Calculated properties

Formula & Space group & Case & Theory & Remark & Result \\
\hline
monoclinic SnFeLaCaO6 & Pc, no. 7 & Cl_O (site 6 of 6), 1 in 24 & N12 & not the ground state & computed largest gap near EF 0.252 eV; computed ε(lowest unoccupied) − ε(highest occupied) 0.000 eV \\
Cd5STe4 & Cm & (010) surface, 9.0 Å film & DFT-HSE06 & - & surface energy per unit area 0.23 J/m2 \\